Calculated properties

LDA predicts that a neutral Cu-on-Ga antisite defect in MnCu2Ga in P4/mmm (relative to the pure elements, supercell of 32 atoms) (remark: doubtful: it includes the strain energy of another functional's geometry) has a defect formation energy of 1.25 eV.

PBEsol gives a Cd-for-Sn substitution in Sc6AlSn in P4/mmm (1/4 substitution) an average DOS within approximately ±0.4 eV of the Fermi level of 1.372 states/eV per atom.

optB88-vdW gives an ultrathin sheet of TiPtSe4 in C2/m (1L nanosheet) a valence band maximum below the vacuum level of 5.43 eV.

r2SCAN+D3(BJ) gives a neutral V vacancy in VPd5Au2 in I4/mmm (32-atom cell, from the pure elements) (remark: doubtful: it includes the strain energy of another functional's geometry) a defect formation energy of 2.26 eV.

HSE06 predicts that a neutral Zr-on-Sn antisite defect in ordered Hf0.5Zr0.5SnS4 in C2/m (relative to the pure elements, supercell of 24 atoms) (remark: doubtful: it includes the strain energy of another functional's geometry) has a defect formation energy of -4.11 eV.

r2SCAN+D3(BJ) gives Te2BiAsCl2 in Cm an electron band mass of 0.28 m_e.

vdW-DF2 predicts that the (010) surface of ordered Cd0.75Hg0.25Se in Pmn2_1 (14.9 Å thick) has a conduction band minimum below the vacuum level of 5.28 eV.

PBEsol predicts that LaNb2O6 in C2/m has a Debye temperature from elastic constants of 457.6 K.

HSE06 predicts that VRuNiGa in I-4m2 (remark: doubtful: it includes the strain energy of another functional's geometry) has an enthalpy of formation of -0.47 eV/atom.

r2SCAN predicts that the (110) surface of CaYAgAl in F-43m (5.1 Å thick) has a work function Φ of 3.19 eV.

optB88-vdW gives a neutral Ca vacancy (site 1 of 3) in SrCa5Ag6 in P2/m (relative to the pure elements, supercell of 24 atoms) (remark: doubtful: it includes the strain energy of another functional's geometry) a defect formation energy of 0.98 eV.

PET-OMAD-S (machine-learned potential) predicts that the (110) surface of BaCa2Mg in P4/mmm (5.5 Å thick) has a surface formation energy of 0.37 J m-2.

optB86b-vdW gives a neutral Al-on-Ni antisite defect in MgRuNiAl in F-43m (32 atoms/cell) an average DOS within approximately ±0.4 eV of the Fermi level of 0.343 states/eV per atom.

rev-vdW-DF2 gives the (001) surface of scheelite-type CaMoO4 in I41/a (11.3 Å film) a valence band maximum below the vacuum level of 7.59 eV.

PBEsol predicts that Y3Au2Ag3 in P-62m has an average DOS within approximately ±0.2 eV of the Fermi level of 0.605 states/eV per atom, an isotropic shear modulus μ (Hill approximation) of 33.47 GPa, a Hill-averaged Young's modulus of 88.91 GPa, a second-order elastic constant C11 of 133.2 GPa, a second-order elastic constant C12 of 64.86 GPa and a second-order elastic constant C13 of 67.64 GPa.

LDA gives the (110) surface of NbCoNiAl in F-43m (10.4 Å thick) an average DOS within approximately ±0.2 eV of the Fermi level of 1.028 states/eV per atom and a max. atomic spin moment ms of 0.001 μB.

HSE06+SOC predicts that an Y-for-Np substitution in NpIn3 in Pm-3m (1/8 substitution) (remark: doubtful: the moment doesn't fit the electron count, so bands are partly filled on this k-mesh) has a calculated max. energy gap near EF of 0.867 eV, a net spin magnetisation per cell of 3.661 μB, a max. atomic spin moment ms of 3.537 μB and a max. abs. orbital moment on a single atom of 5.156 μB.

r2SCAN predicts that a Cl-for-S substitution (next to 1 Re and 2 W) in a sheet of TaWReS6 (1/30 substitution) has an energy of substitution of 1.15 eV.

r2SCAN+D4 predicts that Te substituting for Br in BaH5O3Br in P4/nmm (1 in 4) has a net spin magnetisation per cell of 1 μB and a max. atomic spin moment ms of 0.731 μB.

PBEsol+DMFT gives an In-for-Mg substitution in Mg2Ni3As in P6_3/mmc (1/12 substitution) a largest paramagnetic-state d-shell local moment at long times of 0.083 μB and a largest instantaneous d-electron local moment of 0.960 μB.

HSE06+D3 gives an ultrathin sheet of ZrSe2I2 in C2/m (2-layer stack) a valence band maximum below the vacuum level of 6.32 eV.

TM gives a neutral Ta vacancy (8-fold site) in Ta8Cr in I4/mmm (27-atom supercell, Ta-rich conditions) (remark: doubtful: it includes the strain energy of another functional's geometry) a defect formation energy of 3.24 eV.

PBEsol+DMFT gives MnGa3 in P4_2/mnm a largest paramagnetic-state d-shell local moment at long times of 0.810 μB, a largest instantaneous d-electron local moment of 2.051 μB and a quasiparticle mass enhancement factor m*/mb of 1.860.

HSE06 gives Nb2AuC in R3m a calculated energy band gap of 0.00 eV.

r2SCAN predicts that the (010) surface of LiFePb2O6 in C2/c (7.9 Å thick) (remark: not the ground state) has a surface formation energy of 0.93 J m-2.

optPBE-vdW gives Mn2GeS4 in I4_1/amd an average DOS within approximately ±0.4 eV of the Fermi level of 0.676 states/eV per atom, a spin polarization near the Fermi level of -44.38 % and a max. atomic spin moment ms of 1.788 μB. Experimentally, Mn2GeS4 (orthorhombic, Pnma) has an ordered moment of 4.7 μB (for Mn, 4.2 K).

HSE06 gives Mg5ZnS5Se in R3 a calculated density of 2.597 g/cm3, a mean nearest-neighbour (NN) spacing of 2.420 angstrom, a cell parameter a of 6.975 angstrom, a lattice parameter c of 19.40 angstrom, an average distance d_avg from Zn to the 4 nearest atoms of 2.379 angstrom and an average distance d_avg from Mg to the 4 nearest atoms of 2.470 angstrom.

SevenNet-0 (machine-learned potential) gives the (11-20) surface of SrMgCu2Zn2 in P-3m1 (8.6 Å thick) a surface formation energy of 0.70 J m-2.

r2SCAN predicts that a Zn-for-Si substitution in Sc3SiTe2 in C2/m (1/6 substitution) has an energy of substitution of 1.68 eV.

LDA gives zinc telluride (ZnTe) in F-43m a calculated max. energy gap near EF of 1.075 eV and a calculated gap between the highest occupied and lowest unoccupied levels of 1.075 eV. Experiment gives it a band gap of 2.25 eV (zinc blende).

HSE06 predicts that an O-for-B substitution in ditungsten boride (W2B) in I4/mcm (25% O substitution) has an average DOS within approximately ±0.4 eV of the Fermi level of 0.388 states/eV per atom.

r2SCAN+SOC predicts that the (100) surface of Au8Sb in I4/mmm (8.9 Å thick) (remark: doubtful: it includes the strain energy of another functional's geometry) has a surface formation energy of 0.85 J m-2.